DFT results

RPBE on rescaled r2SCAN geometries run on Mo [Im-3m], free-standing 0.63 nm thick (100) film, 4 atomic layers, with 10.1 Cl atoms/nm² adsorbed in an ordered layer on the top face, 300 K, current along [001] (remark: not checked against measurements; the adsorbed atoms are so close that they probably repel and overlap; for the clean film: functionals differ widely on its moments) finished: G_bal/G_bal,clean along the same crystal direction = 0.443
r2SCAN run on Ir [Fm-3m], free-standing (110) slab, 1.09 nm thick,, 8 atomic layers thick, top surface covered by an ordered hydrogen overlayer at 9.5 atoms nm⁻², T = 300 K, current ∥ [1-10] (remark: not checked against measurements; for the clean film: a lower magnetic state may have been missed; for the clean film: magnetic here, unlike the bulk, perhaps spuriously; for the clean film: functionals differ widely on its moments) finished: G_bal/G_bal,clean along the same crystal direction = 1.06